Computed values

HSE06 hybrid DFT predicts that the (100) AgCa2 surface in I4/mmm, #139 (5.5 Å film) (remark: doubtful: it includes the strain energy of another functional's geometry) has a surface energy per unit area of 0.7 J/m^2. HISS gives the (100) GePt2SrZn surface in I-4m2, #119 (6.5 Å film) (remark: doubtful: it includes the strain energy of another functional's geometry) a surface energy per unit area of 1.0 J/m^2. r2SCAN+rVV10 gives the (10-10) surface of RhNiP in P-62m (5.1 Å film) a surface energy per unit area of 2.0 J/m^2. r2SCAN meta-GGA predicts that the (10-10) surface of Ta2W9Mo in P-3m1 (11.6 Å film) has a surface energy per unit area of 3.7 J/m^2. vdW-DF-C09 predicts that the (010) B2CLu surface in Pbam, #55 (13.5 Å film) (remark: doubtful: it includes the strain energy of another functional's geometry) has a surface energy per unit area of 3.7 J/m^2. DFT (PBEsol) predicts that the (001) BMoTa surface in Cmcm, #63 (4.7 Å film) has a surface energy per unit area of 3.8 J/m^2. PBEsol+U gives the (010) AgMnO4 surface in P2_1/c, #14 (8.3 Å film) (remark: doubtful: it includes the strain energy of another functional's geometry) a surface energy per unit area of 0.3 J/m^2. PET-MAD-S 1.6 (machine-learned potential) predicts that the (10-10) Au3Ga2Pd3 surface in P-62m, #189 (18.3 Å film) has a surface energy per unit area of 1.3 J/m^2. SevenNet-0 (machine-learned potential) predicts that the (001) MoNi2 surface in Cmcm, #63 (6.2 Å film) has a surface energy per unit area of 2.2 J/m^2. PBEsol+D3(BJ) gives the (11-20) Br6GeRbSb surface in P312, #149 (10.8 Å film) (remark: doubtful: it includes the strain energy of another functional's geometry) a surface energy per unit area of 0.3 J/m^2. DFT (PBEsol) gives the (100) Au8Sb surface in I4/mmm, #139 (8.9 Å film) a surface energy per unit area of 1.0 J/m^2. r2SCAN meta-GGA predicts that the (010) ordered TiW0.5Mo0.5C2 surface in C2/m, #12 (6.1 Å film) has a surface energy per unit area of 3.1 J/m^2. vdW-DF3-opt2 predicts that the (100) BiLa2SbSc2 surface in I4mm, #107 (9.0 Å film) (remark: doubtful: it includes the strain energy of another functional's geometry) has a surface energy per unit area of 1.1 J/m^2. DFT (PBEsol) predicts that the (100) surface of CrAu8Ag2 in P-1 (9.8 Å film) (remark: not the ground state) has a surface energy per unit area of 1.2 J/m^2. PET-OMAD-S (machine-learned potential) predicts that the (001) surface of VW in P4/nmm (12.2 Å film) has a surface energy per unit area of 3.8 J/m^2. DFT-LDA predicts that the (100) BTi surface in Cmcm, #63 (9.8 Å film) (remark: doubtful: it includes the strain energy of another functional's geometry) has a surface energy per unit area of 3.5 J/m^2.